* CaNiN [P4/mmm, No. 123]: r2SCAN meta-GGA formation energy per atom -0.74 eV per atom
* AgScTe2 [I-42d, No. 122]: HSE06 hybrid DFT formation energy per atom -0.84 eV per atom
* Sc3Ag3MnSe8 [R-3m, No. 166]: DFT (PBEsol) formation energy per atom -0.89 eV per atom
* Ir2Si [P-62m]: r2SCAN meta-GGA formation energy per atom -0.35 eV per atom